harmonic transition-state theory on r2SCAN+rVV10//rev-vdW-DF2 predicts that the reaction B2* → 2 B* on Ni-terminated δ-Ni2Si(100) (axes b < a < c) (remark: the same calculation in rev-vdW-DF2 missed its lab check on barriers; the saddle has no imaginary mode on a rigid slab; the surface itself rearranges) has a 200 °C forward rate constant, log10(k/s⁻¹) of 7.4, a 300 °C forward rate constant, log10(k/s⁻¹) of 8.4 and a 400 °C forward rate constant, log10(k/s⁻¹) of 9.1. harmonic transition-state theory on RPBE//rev-vdW-DF2 gives the reaction Ru(tmm)(CO)2* → Ru(CO)2* + tmm* on Ru(10-11) (tmm: trimethylenemethane) a 200 °C forward rate constant, log10(k/s⁻¹) of 10.0, a 300 °C forward rate constant, log10(k/s⁻¹) of 10.8, a 400 °C forward rate constant, log10(k/s⁻¹) of 11.4 and a base-10 logarithm of the per-site reverse rate constant in s⁻¹ at 300 °C and unit coverages of 7.8. harmonic transition-state theory on optB88-vdW//rev-vdW-DF2 predicts that the reaction CH2CH* + O* → CH2C* + OH* on Mo(110) (remark: the same calculation in rev-vdW-DF2 missed its lab check on barriers) has a log10 of the forward reaction rate per site in s⁻¹ at unit coverages and 200 °C of -2.2, a log10 of the forward reaction rate per site in s⁻¹ at unit coverages and 300 °C of 0.5, a log10 of the forward reaction rate per site in s⁻¹ at unit coverages and 400 °C of 2.4 and a base-10 logarithm of the per-site reverse rate constant in s⁻¹ at 300 °C and unit coverages of 8.2. harmonic transition-state theory on RPBE//rev-vdW-DF2 predicts that the step in which adsorbed CH3 and adsorbed O react to give adsorbed CH2 and adsorbed OH on Ni(111) has a log10 of the forward reaction rate per site in s⁻¹ at unit coverages and 200 °C of 0.0, a log10 of the forward reaction rate per site in s⁻¹ at unit coverages and 300 °C of 2.3, a log10 of the forward reaction rate per site in s⁻¹ at unit coverages and 400 °C of 3.9 and a base-10 logarithm of the per-site reverse rate constant in s⁻¹ at 300 °C and unit coverages of 4.5. harmonic transition-state theory on r2SCAN+rVV10//rev-vdW-DF2 gives Al(CH3)I(ads) → Al(CH3)(ads) + I(ads) on Al-terminated γ-TiAl(110) (remark: the same calculation in rev-vdW-DF2 missed its lab check on barriers; the slab's lower magnetic state isn't used) a 200 °C forward rate constant, log10(k/s⁻¹) of 12.0, a 300 °C forward rate constant, log10(k/s⁻¹) of 12.1, a 400 °C forward rate constant, log10(k/s⁻¹) of 12.1 and a base-10 logarithm of the per-site reverse rate constant in s⁻¹ at 300 °C and unit coverages of 11.4. harmonic transition-state theory on optB88-vdW//rev-vdW-DF2 gives the reaction COOH* → CO2* + H* on Al-terminated θ-CuAl2(001) (remark: the same calculation in rev-vdW-DF2 missed its lab check on barriers) a 200 °C forward rate constant, log10(k/s⁻¹) of 5.7, a 300 °C forward rate constant, log10(k/s⁻¹) of 7.0, a 400 °C forward rate constant, log10(k/s⁻¹) of 7.8 and a base-10 logarithm of the per-site reverse rate constant in s⁻¹ at 300 °C and unit coverages of -1.0. harmonic transition-state theory on r2SCAN+rVV10//rev-vdW-DF2 predicts that the formation of MoOBr2* and Br* from MoOBr3* on the Mo/N-terminated β-Mo2N(001) slab (remark: the same calculation in rev-vdW-DF2 missed its lab check on barriers) has a 200 °C forward rate constant, log10(k/s⁻¹) of 10.6, a 300 °C forward rate constant, log10(k/s⁻¹) of 11.0, a 400 °C forward rate constant, log10(k/s⁻¹) of 11.3 and a base-10 logarithm of the per-site reverse rate constant in s⁻¹ at 300 °C and unit coverages of 11.5. harmonic transition-state theory on r2SCAN+rVV10//rev-vdW-DF2 gives CHCHCHC* dissociation to CCHCHC* + H* on the IrAl(110) surface exposing both Al and Ir (remark: the same calculation in rev-vdW-DF2 missed its lab check on barriers) a 200 °C forward rate constant, log10(k/s⁻¹) of 11.2, a 300 °C forward rate constant, log10(k/s⁻¹) of 11.5, a 400 °C forward rate constant, log10(k/s⁻¹) of 11.7 and a base-10 logarithm of the per-site reverse rate constant in s⁻¹ at 300 °C and unit coverages of 6.9. harmonic transition-state theory on RPBE//rev-vdW-DF2 predicts that the reaction H2O* + Cl* → HCl* + OH* on Al/Sc-terminated Al3Sc(111) has a log10 of the forward reaction rate per site in s⁻¹ at unit coverages and 200 °C of 2.9, a log10 of the forward reaction rate per site in s⁻¹ at unit coverages and 300 °C of 4.3, a log10 of the forward reaction rate per site in s⁻¹ at unit coverages and 400 °C of 5.3 and a base-10 logarithm of the per-site reverse rate constant in s⁻¹ at 300 °C and unit coverages of 9.5. harmonic transition-state theory on r2SCAN+rVV10//rev-vdW-DF2 predicts that NH3* + F* → NH2* + HF* over Ir(111) at an F precoverage of 7.8 per nm² (periodic surface cell of 1.03 square nanometres) (remark: the same calculation in rev-vdW-DF2 missed its lab check on clean surfaces' barriers; a lower path, on which other bonds change too, may exist; may be too fast, as any rise to the separated fragments isn't counted) has a log10 of the forward reaction rate per site in s⁻¹ at unit coverages and 200 °C of -6.1, a log10 of the forward reaction rate per site in s⁻¹ at unit coverages and 300 °C of -2.7 and a log10 of the forward reaction rate per site in s⁻¹ at unit coverages and 400 °C of -0.2. harmonic transition-state theory on rev-vdW-DF2 gives NH3* dissociation to NH2* + H* on the NiAl(110) surface exposing both Al and Ni (remark: this method missed its lab check on barriers) a 200 °C forward rate constant, log10(k/s⁻¹) of 2.3, a 300 °C forward rate constant, log10(k/s⁻¹) of 4.0, a 400 °C forward rate constant, log10(k/s⁻¹) of 5.2, a base-10 logarithm of the per-site reverse rate constant in s⁻¹ at 300 °C and unit coverages of 5.0 and a reactive sticking coefficient at 300 °C (log10) of -4.1. harmonic transition-state theory on RPBE//rev-vdW-DF2 gives the Rh(C2H4)Cl2* fragmentation step giving RhCl2* + C2H4* on a RhAl(110) slab with an Al/Rh mixed termination (remark: DFT didn't follow the whole path) a 200 °C forward rate constant, log10(k/s⁻¹) of 6.3, a 300 °C forward rate constant, log10(k/s⁻¹) of 7.6, a 400 °C forward rate constant, log10(k/s⁻¹) of 8.5 and a base-10 logarithm of the per-site reverse rate constant in s⁻¹ at 300 °C and unit coverages of 4.1. harmonic transition-state theory on optB88-vdW//rev-vdW-DF2 gives the reaction SiH4* → SiH3* + H* on W(110) (remark: the same calculation in rev-vdW-DF2 missed its lab check on barriers; it probably has a faster way to split) a 200 °C forward rate constant, log10(k/s⁻¹) of 12.8, a 300 °C forward rate constant, log10(k/s⁻¹) of 12.9, a 400 °C forward rate constant, log10(k/s⁻¹) of 12.9, a base-10 logarithm of the per-site reverse rate constant in s⁻¹ at 300 °C and unit coverages of 9.8 and a reactive sticking coefficient at 300 °C (log10) of 0.0. harmonic transition-state theory on r2SCAN+rVV10//rev-vdW-DF2 gives the formation of Ta(CH3O)(NH)* and CH3OH* from Ta(CH3O)2(NH)* and H* on the nitrogen-terminated (10-11) facet of ε-TaN (remark: the same calculation in rev-vdW-DF2 missed its lab check on barriers; the saddle is only one stage's, and another may be higher; DFT didn't follow the whole path) a log10 of the forward reaction rate per site in s⁻¹ at unit coverages and 200 °C of -20.2, a log10 of the forward reaction rate per site in s⁻¹ at unit coverages and 300 °C of -14.2, a log10 of the forward reaction rate per site in s⁻¹ at unit coverages and 400 °C of -10.0 and a base-10 logarithm of the per-site reverse rate constant in s⁻¹ at 300 °C and unit coverages of 3.4. harmonic transition-state theory on rev-vdW-DF2 gives Ti(CH3)(NH3)Cl3* dissociation to Ti(CH3)(NH2)Cl3* + H* on the TiN(100) surface exposing both N and Ti (remark: this method missed its lab check on barriers) a 200 °C forward rate constant, log10(k/s⁻¹) of -1.0, a 300 °C forward rate constant, log10(k/s⁻¹) of 1.4, a 400 °C forward rate constant, log10(k/s⁻¹) of 3.0 and a base-10 logarithm of the per-site reverse rate constant in s⁻¹ at 300 °C and unit coverages of 4.9. harmonic transition-state theory on r2SCAN+rVV10//rev-vdW-DF2 predicts that SiBr* + * → Br* + Si* on Si-terminated tetragonal WSi2(112), with * a surface site (remark: the same calculation in rev-vdW-DF2 missed its lab check on barriers) has a 200 °C forward rate constant, log10(k/s⁻¹) of 10.0, a 300 °C forward rate constant, log10(k/s⁻¹) of 10.4, a 400 °C forward rate constant, log10(k/s⁻¹) of 10.7 and a base-10 logarithm of the per-site reverse rate constant in s⁻¹ at 300 °C and unit coverages of 5.1. harmonic transition-state theory on optB88-vdW//rev-vdW-DF2 gives AlFI* dissociation to AlF* + I* on the CoAl(110) surface exposing both Al and Co (remark: the same calculation in rev-vdW-DF2 missed its lab check on barriers; a bond is so stretched that an adsorbate may be little more than its pieces) a 200 °C forward rate constant, log10(k/s⁻¹) of 10.8, a 300 °C forward rate constant, log10(k/s⁻¹) of 11.2 and a 400 °C forward rate constant, log10(k/s⁻¹) of 11.4. harmonic transition-state theory on RPBE//rev-vdW-DF2 gives the reaction SiCl* + H* → HCl* + Si* on Si-terminated tetragonal MoSi2(112) precovered with 7.3 Si per nm² (periodic surface cell of 1.24 square nanometres) (remark: the surface itself rearranges; the layer rearranges into a lower form than its reference; the barrier may be too high, as the path starts above the reactants' lowest state; the search may have missed a lower arrangement of the layer) a log10 of the forward reaction rate per site in s⁻¹ at unit coverages and 200 °C of -6.1, a log10 of the forward reaction rate per site in s⁻¹ at unit coverages and 300 °C of -2.7, a log10 of the forward reaction rate per site in s⁻¹ at unit coverages and 400 °C of -0.2 and a base-10 logarithm of the per-site reverse rate constant in s⁻¹ at 300 °C and unit coverages of 9.7. harmonic transition-state theory on RPBE//rev-vdW-DF2 predicts that the reaction CoCp(CO)2* + H* → Co(CO)2* + CpH* on Co/Si-terminated CoSi2(110) (remark: the saddle is only one stage's, and another may be higher; DFT didn't follow the whole path) has a log10 of the forward reaction rate per site in s⁻¹ at unit coverages and 200 °C of 7.0, a log10 of the forward reaction rate per site in s⁻¹ at unit coverages and 300 °C of 8.2, a log10 of the forward reaction rate per site in s⁻¹ at unit coverages and 400 °C of 9.0 and a base-10 logarithm of the per-site reverse rate constant in s⁻¹ at 300 °C and unit coverages of 0.9. harmonic transition-state theory on optB88-vdW//rev-vdW-DF2 gives CH3CH2CH* dissociation to CH3CH2C* + H* on the NiSi(111) surface exposing both Ni and Si (remark: the same calculation in rev-vdW-DF2 missed its lab check on barriers) a 200 °C forward rate constant, log10(k/s⁻¹) of 2.5, a 300 °C forward rate constant, log10(k/s⁻¹) of 4.5, a 400 °C forward rate constant, log10(k/s⁻¹) of 5.8 and a base-10 logarithm of the per-site reverse rate constant in s⁻¹ at 300 °C and unit coverages of 3.7. harmonic transition-state theory on optB88-vdW//rev-vdW-DF2 predicts that Al(N(CH3)2)3* + RuF5* → Al(N(CH3)2)3F* + RuF4* on the Al-terminated RuAl(100) surface (remark: the same calculation in rev-vdW-DF2 missed its lab check on barriers; the saddle has no imaginary mode on a rigid slab; further bonds break past the saddle) has a log10 of the forward reaction rate per site in s⁻¹ at unit coverages and 200 °C of 11.6, a log10 of the forward reaction rate per site in s⁻¹ at unit coverages and 300 °C of 11.7, a log10 of the forward reaction rate per site in s⁻¹ at unit coverages and 400 °C of 11.9 and a base-10 logarithm of the per-site reverse rate constant in s⁻¹ at 300 °C and unit coverages of -5.5. harmonic transition-state theory on optB88-vdW//rev-vdW-DF2 predicts that the surface step Ta(CH3)3Cl2* + AlI2* → Ta(CH3)3Cl* + AlClI2* on the aluminum-terminated (110) face of Al3Ta (remark: the same calculation in rev-vdW-DF2 missed its lab check on barriers; an adsorbed state has a lower form, perhaps behind a barrier; only an estimate, as no saddle converged) has a log10 of the forward reaction rate per site in s⁻¹ at unit coverages and 200 °C of 10.5, a log10 of the forward reaction rate per site in s⁻¹ at unit coverages and 300 °C of 11.0 and a log10 of the forward reaction rate per site in s⁻¹ at unit coverages and 400 °C of 11.3. harmonic transition-state theory on r2SCAN+rVV10//rev-vdW-DF2 predicts that the reaction CH2C(O)CHCHCHC* + O* → CH2C(O)CCHCHC* + OH* on Rh(211) (remark: the same calculation in rev-vdW-DF2 missed its lab check on barriers; the slab's lower magnetic state isn't used) has a log10 of the forward reaction rate per site in s⁻¹ at unit coverages and 200 °C of 2.1, a log10 of the forward reaction rate per site in s⁻¹ at unit coverages and 300 °C of 4.0, a log10 of the forward reaction rate per site in s⁻¹ at unit coverages and 400 °C of 5.3 and a base-10 logarithm of the per-site reverse rate constant in s⁻¹ at 300 °C and unit coverages of 0.0. harmonic transition-state theory on r2SCAN+rVV10//rev-vdW-DF2 predicts that the step in which adsorbed C2H2 and adsorbed O react to give adsorbed CHC and adsorbed OH on Co(0001) (remark: the same calculation in rev-vdW-DF2 missed its lab check on barriers) has a log10 of the forward reaction rate per site in s⁻¹ at unit coverages and 200 °C of 0.0, a log10 of the forward reaction rate per site in s⁻¹ at unit coverages and 300 °C of 2.4, a log10 of the forward reaction rate per site in s⁻¹ at unit coverages and 400 °C of 4.0 and a base-10 logarithm of the per-site reverse rate constant in s⁻¹ at 300 °C and unit coverages of 5.8. harmonic transition-state theory on RPBE//rev-vdW-DF2 predicts that the reaction Hf(N(CH3)2)(NH3)* → Hf(N(CH3)2)* + NH3* on Hf/N-terminated HfN(100) (remark: the program warned about an electronic state) has a 200 °C forward rate constant, log10(k/s⁻¹) of 1.3, a 300 °C forward rate constant, log10(k/s⁻¹) of 3.2, a 400 °C forward rate constant, log10(k/s⁻¹) of 4.5 and a base-10 logarithm of the per-site reverse rate constant in s⁻¹ at 300 °C and unit coverages of 5.7. harmonic transition-state theory on r2SCAN+rVV10//rev-vdW-DF2 gives the elementary step SiICH3* + * → CH3* + SiI* on Si-terminated TiSi2(111) in the C54 phase (remark: the same calculation in rev-vdW-DF2 missed its lab check on barriers) a 200 °C forward rate constant, log10(k/s⁻¹) of -1.5, a 300 °C forward rate constant, log10(k/s⁻¹) of 1.1, a 400 °C forward rate constant, log10(k/s⁻¹) of 2.9 and a base-10 logarithm of the per-site reverse rate constant in s⁻¹ at 300 °C and unit coverages of 4.9. harmonic transition-state theory on RPBE//rev-vdW-DF2 gives the elementary step SiBr3* + * → SiBr2* + Br* on TaSi2(10-12) with Si termination a 200 °C forward rate constant, log10(k/s⁻¹) of 10.8, a 300 °C forward rate constant, log10(k/s⁻¹) of 11.1, a 400 °C forward rate constant, log10(k/s⁻¹) of 11.3 and a base-10 logarithm of the per-site reverse rate constant in s⁻¹ at 300 °C and unit coverages of 8.9. harmonic transition-state theory on optB88-vdW//rev-vdW-DF2 predicts that loss of a C atom from CHC* to the Si-terminated Mo5Si3(110) surface, leaving CH* + C* (remark: the same calculation in rev-vdW-DF2 missed its lab check on barriers; the barrier may be far too high, as the path may not begin at the reactant's lowest pose) has a 200 °C forward rate constant, log10(k/s⁻¹) of -5.5, a 300 °C forward rate constant, log10(k/s⁻¹) of -2.3, a 400 °C forward rate constant, log10(k/s⁻¹) of -0.1 and a base-10 logarithm of the per-site reverse rate constant in s⁻¹ at 300 °C and unit coverages of 0.5.